RPBE at r²SCAN's lattice predicts that the N_i-Ga_Al complex in AlN (-3 charge state, slightly distorted from Cs to C1 symmetry) has a length of the shortest N–Al bond at the defect center of 1.795 Å.